Be-doped m-HfO2 (P21/c), 3.12 cat% Be, with 1.56% compensating O vacancies, 0% biaxial strain relative to the polar phase's (111) plane, lowest-energy orientation for this phase, one Hf31BeO63 SQS cell by PBEsol (remark: not checked against measurements; the monoclinic phase is strongly distorted) => calculated band gap (counting any defect levels) 4.13 eV
wurtzite GaN doped with 33.3% Sc on the cation sites, (0001) film, biaxial strain ε = -1%, one quasi-random cation arrangement in a Ga32Sc16N48 cell by HSE06 on r2SCAN+rVV10 geometries (remark: this method missed its lab check) => calculated band gap (counting any defect levels) 3.89 eV
polar orthorhombic (Pca21) Hf0.5Zr0.5O2 with Ti on 6.25% of the cation sites, clamped to the polar phase's (111) plane at +1% biaxial strain, in its own lowest orientation, one quasi-random Hf15Zr15Ti2O64 cell by HSE06 on r2SCAN+rVV10 geometries (remark: not checked against measurements) => calculated band gap (counting any defect levels) 4.67 eV
TiO2 in the rutile structure, pseudomorphic (111) layer, equibiaxial strain +1%, crystal symmetry C2/c by DD-PBE0 on r2SCAN+rVV10 geometries (remark: not checked against measurements; its symmetry isn't settled) => calculated band gap 3.03 eV
h-BN-like Al0.75Sc0.25N with 16.7% Y substitution on the cation sublattice, layers constrained to be planar, film constrained in plane to the (0001) net of the wurtzite phase, equibiaxial strain -3%, alloy modeled by one Al28Sc12Y8N48 SQS by r2SCAN+rVV10 (remark: the same calculation in HSE06 missed its lab check) => calculated band gap (counting any defect levels) 1.78 eV
anatase cell of 8 TiO2 units with scandium replacing 2 of the titanium atoms and 2 Li in the interstices, lowest-energy arrangement identified, zero stress, space group P-1 by DD-PBE0 on r2SCAN+rVV10 geometries (remark: not checked against measurements; functionals give different space groups) => calculated band gap 3.71 eV
monoclinic (P21/c) HfO2 with La on 3.12% of the cation sites, Al on 3.12% of the cation sites and compensating vacancies on 1.56% of the O sites, stress-free, one quasi-random Hf30LaAlO63 cell by HSE06 (remark: not checked against measurements) => calculated band gap (counting any defect levels) 5.11 eV
Ge-doped rutile TiO2 (7 Ge replacing Ti in 8 formula units), one quasi-random cell, stress-free, space group Immm by DD-PBE0 on r2SCAN+rVV10 geometries (remark: not checked against measurements) => calculated band gap 4.20 eV
monolayer HfS2 on a polar monolayer of CuInP2S6, √3×√3 on 1×1 cells, rotated by 30°, the polar layer strained to fit, the polar layer's dipole away from HfS2, which lies on its side without the Cu by HSE06 on r2SCAN+rVV10 geometries (remark: not checked against measurements) => calculated band gap 2.09 eV
wurtzite Al0.67Sc0.33N carrying Be on the cation sublattice at 8.33% site occupancy and O on the anion sublattice at 8.33% site occupancy, fully relaxed, single Al28Sc16Be4N44O4 SQS by r2SCAN (remark: the same calculation in HSE06 missed its lab check) => calculated band gap (counting any defect levels) 3.38 eV
polar orthorhombic (Pca21) HfO2 with La on 12.5% of the cation sites, Ce on 6.25% of the cation sites and compensating vacancies on 3.12% of the O sites, stress-free, one quasi-random Hf26La4Ce2O62 cell by HSE06 (remark: not checked against measurements; the polar phase is strongly distorted) => calculated band gap (counting any defect levels) 3.55 eV
Ca and Ta co-doped wurtzite AlN (4.17% and 2.08% of cation sites, respectively), fully relaxed, single Al45Ca2TaN48 SQS by LDA (remark: the same calculation in HSE06 missed its lab check) => calculated band gap (counting any defect levels) 2.66 eV